Calculated properties

| crystal | system | method | remark | molecular adsorption energy (negative if bound) [eV] |
|---|---|---|---|---|
| amorphous SiO2 with 4.1 OH per nm² | Mo(CO)6 adsorbed on a full inhibitor layer of (dimethylamino)trimethylsilane (bound by SiMe3(NMe2) + H* → SiC3H9* + C2H7N; 2.8 per nm²), 1.45 nm² cell | optB88-vdW//r²SCAN+rVV10 | not checked against measurements; one patch of a glass that a learned potential made; the slab has a lower form | -0.73 |